Simulation summary

Formula & Symmetry & Theory & Result \\
\hline
K3USn2Se6 & C2/m & r2SCAN+rVV10 & valence-band separation E$_{v1}$ − E$_{v2}$ within the VBM spin channel 0.12 eV \\
F$_5$Fr$_3$OV & I4mm & r2SCAN+U & valence-band separation E$_{v1}$ − E$_{v2}$ within the VBM spin channel 2.25 eV; energy offset to the valence-band maximum of the other spin channel 2.36 eV \\
Ba$_2$BiO$_6$Os & R-3 & r2SCAN & valence-band separation E$_{v1}$ − E$_{v2}$ within the VBM spin channel 0.28 eV \\
Am$_2$O$_6$TaY & P2$_1$/c & r2SCAN & valence-band separation E$_{v1}$ − E$_{v2}$ within the VBM spin channel 0.00 eV \\
O$_9$Sn$_2$Sr$_3$V & C2/m & r2SCAN+U & valence-band separation E$_{v1}$ − E$_{v2}$ within the VBM spin channel 1.03 eV \\
B$_2$CeO$_6$Rb$_3$ & P-3m1 & r2SCAN+U & valence-band separation E$_{v1}$ − E$_{v2}$ within the VBM spin channel 2.06 eV; energy offset to the valence-band maximum of the other spin channel 2.09 eV \\
Ba$_4$O$_{12}$V$_3$Zr & C2 & r2SCAN+U & valence-band separation E$_{v1}$ − E$_{v2}$ within the VBM spin channel 0.21 eV \\
Fe$_4$KO$_{12}$P$_3$ & P2$_1$/c & r2SCAN+U & valence-band separation E$_{v1}$ − E$_{v2}$ within the VBM spin channel 0.00 eV; energy offset to the valence-band maximum of the other spin channel 0.31 eV \\